DFT results

Compound	Space group	System	Theory	Remark	Result
Ti2GaC MAX phase	P63/mmc	V substituting for Ga, 25% V	vdW-DF-cx	-	density of states N(E) averaged over approximately E_F ± 0.4 eV 0.559 states/eV per atom
Zr3O	P6_322, #182	Cr-for-Zr substitution, substituted fraction x = 1/18	PBEsol	-	density of states N(E) averaged over approximately E_F ± 0.4 eV 0.717 states/eV per atom; spin polarisation of the electronic states near the Fermi level 1.60 %; total magnetic moment per cell 1.477 Bohr magnetons; maximum local spin moment 2.019 Bohr magnetons
La3BiSe2	P-3m1, #164	Te-for-Se substitution, substituted fraction x = 1/8	r2SCAN	-	density of states N(E) averaged over approximately E_F ± 0.4 eV 0.505 states/eV per atom
WMo5Ir4Pt2	Pmm2, #25	neutral W on the Pt site (site 1 of 2), 48 atoms per supercell	r2SCAN	-	density of states N(E) averaged over approximately E_F ± 0.4 eV 0.646 states/eV per atom
Au2CuIn2Sn	R3m, #160	-	vdW-DF-cx	-	density of states N(E) averaged over approximately E_F ± 0.4 eV 0.354 states/eV per atom
HfTiN2Se	C2/m	-	PBEsol	-	density of states N(E) averaged over approximately E_F ± 0.4 eV 0.110 states/eV per atom; ΔH_mix relative to Ti2N2Se (P-3m1) and Hf2N2Se (P-3m1) 22.42 meV atom⁻¹
CrSnO2	P6_3/mmc, #194	Sb-for-Sn substitution, substituted fraction x = 1/8	LDA	-	density of states N(E) averaged over approximately E_F ± 0.4 eV 0.199 states/eV per atom; spin polarisation of the electronic states near the Fermi level 43.97 %; total magnetic moment per cell 23.61 Bohr magnetons; maximum local spin moment 2.830 Bohr magnetons
BaSr2Fe3O9	P-3m1	-	r2SCAN	-	density of states N(E) averaged over approximately E_F ± 0.4 eV 0.160 states/eV per atom; spin polarisation of the electronic states near the Fermi level 22.21 %; maximum local spin moment 3.357 Bohr magnetons; ΔH_mix relative to BaFeO3 (Pm-3m) and SrFeO3 (Pm-3m) 6.602 meV atom⁻¹
WRh3	P6_3/mmc, #194	-	optB86b-vdW	-	density of states N(E) averaged over approximately E_F ± 0.4 eV 0.715 states/eV per atom
WAl12	Im-3, #204	-	optB88-vdW	doubtful	density of states N(E) averaged over approximately E_F ± 0.4 eV 0.323 states/eV per atom
TaMo2	I4/mmm, #139	Pb-for-Mo substitution, substituted fraction x = 1/18	r2SCAN+rVV10	-	density of states N(E) averaged over approximately E_F ± 0.4 eV 0.558 states/eV per atom
BaLa2Zn3	P4/mmm, #123	neutral Zn vacancy (14-fold site), 24 atoms per supercell	PBEsol	-	density of states N(E) averaged over approximately E_F ± 0.4 eV 0.978 states/eV per atom